Calculated properties

According to DFT (r2SCAN), an O atom (bonded to 3 In at 2.05 to 2.09 Å) in amorphous In2O3 (quenched sample no. 6, free of defects) (remark: such values missed their lab check; a learned potential made the glass) has a ¹⁷O C_Q of 4.57 MHz and an electric field gradient asymmetry parameter of 0.70.
At the DFT (r2SCAN) level, an O atom (bonded to 2 Ga and 1 Zn at 1.84 to 1.95 Å) in amorphous In-Ga-Zn-O (In:Ga:Zn = 1:1:2) (quenched sample no. 7, free of defects) (remark: such values missed their lab check; a learned potential made the glass) shows a ¹⁷O C_Q of 4.67 MHz and an electric field gradient asymmetry parameter of 0.42.
According to LAK on r²SCAN geometries, an O atom (bonded to 3 Ga; 3.14 Å from the defect) at an O vacancy holding one H (charge -1; as H on metal; the missing O was bonded to 2 In and 2 Ga; nearest metals In at 1.8 Å, Ga at 2.0 Å, In at 2.1 Å, Ga at 2.5 Å and Ga at 3.7 Å) in amorphous In-Ga oxide (In:Ga = 1:2) (remark: such values missed their lab check; a learned potential made the glass; metals trap two of the electrons, and in HSE06 such forms are almost never as stable as charge +1) has a ¹⁷O C_Q of 6.09 MHz.
At the HSE06 on r²SCAN geometries level, an O atom (bonded to 3 In and 1 Zn; 2.79 Å from the defect) at an O vacancy holding two H (charge 0; as two H on metals; the missing O was bonded to 3 In; nearest metals In at 2.0 Å, In at 2.1 Å, In at 2.2 Å, In at 3.3 Å and Zn at 3.3 Å) in amorphous oxide of In and Zn in the atomic ratio 5:1 (remark: such values missed their lab check; a learned potential made the glass) shows a ¹⁷O C_Q of 3.02 MHz.